Computed values

At the vdW-DF2 level, ZnBi2O6 (P-31m) (remark: doubtful: it includes the strain energy of another functional's geometry) shows a formation energy of -0.91 eV/atom.

According to r²SCAN, Ca3AuIn3SiGe (P-6, No. 174) has a formation energy of -0.64 eV/atom.

At the HSE level, Mg3WO6 (R-3, No. 148) shows a formation energy of -2.57 eV/atom.

At the PET-OMat-S (machine-learned potential) level, Ru7Ge2Si5 (P4/mmm, No. 123) shows a formation energy of -0.50 eV/atom.

According to HSE, GdPdSn (P-62m) has a formation energy of -1.05 eV/atom.

At the DFT-LDA level, a free-standing 2D crystal of Ga8Te3Se5 (Cm, No. 8) (layer number N = 1) (remark: doubtful: it includes the strain energy of another functional's geometry) shows a formation energy of -0.42 eV/atom.

At the r²SCAN level, Mg4ZnSTe4 (P1) shows a formation energy of -1.04 eV/atom.

According to r²SCAN-L, Sr2P (R-3m, No. 166) (remark: doubtful: it includes the strain energy of another functional's geometry) has a formation energy of -0.97 eV/atom.

According to GGA-PBEsol, Sc2InAl2N5 (Imm2, No. 44) has a formation energy of -1.22 eV/atom.

According to AM05, TaPt2 (I4/mmm, No. 139) (remark: doubtful: it includes the strain energy of another functional's geometry) has a formation energy of -0.75 eV/atom.

At the optPBE-vdW level, VTe3 (P21/m, No. 11) shows a formation energy of -0.17 eV/atom.

According to GGA-PBEsol, HfSi2C3 (P3m1, No. 156) has a formation energy of -0.11 eV/atom.

At the MACE-MPA-0 (machine-learned potential) level, Hf2Au3 (P4/nmm, No. 129) shows a formation energy of -0.54 eV/atom.

According to BEEF-vdW, Sc4GaC2Bi (P-6m2) (remark: doubtful: it includes the strain energy of another functional's geometry) has a formation energy of -0.62 eV/atom.

At the r²SCAN level, La2Cu2Ga (P4/mbm, No. 127) shows a formation energy of -0.32 eV/atom.

At the PET-OMat-S+D3(BJ) (machine-learned potential) level, Cd4ZnSe2Te3 (R3m, No. 160) shows a formation energy of -0.43 eV/atom.